Simulation summary

Task: estimate the RPBE + defect scattering theory result for HfSi₂ [Cmcm] (remark: not checked against measurements; may not be converged with the cell's size).
Answer: ρ0 per at.% excess Hf (dilute limit, Si vacancy, Wyckoff position 4c, nearest neighbour Si at 2.39 Å) 85.2 micro-ohm cm